Simulation summary

r2SCAN meta-GGA gives L11 CoPt (R-3m) a permittivity at 633 nm (ε1) of -15 and a permittivity at 633 nm (ε2) of 29.